DFT results

tetragonal TiCu4S4 (No. 121) | HSE | calculated least direct gap 2.77 eV
trigonal AlSiCN (No. 156) | G0W0 with the Wannier-Mott model (from r²SCAN) (remark: with the binding by the Wannier-Mott model) | energy of the lowest direct exciton by G0W0 and the Bethe-Salpeter equation 5.72 eV
orthorhombic HgBa2S3(210) slab (No. 62) | r²SCAN | surface energy 0.42 J/m²
cubic BeZn3Te4 (No. 215) | r²SCAN+rVV10 | magnetic moment 0.00 μB per atom
tetragonal SnZn2SiP4 (No. 82) | HSE | calculated least direct gap 2.17 eV
AuSiP (R3m) | derived from G₀W₀@HSE06 | widening of HSE06's gap by G0W0 0.18 eV
Mg2VO4 (I41/amd), (110) surface | r²SCAN (remark: may be polar) | surface energy 1.83 J/m²
tetragonal SnGaCuS4 (No. 82) | HSE | calculated least direct gap 2.12 eV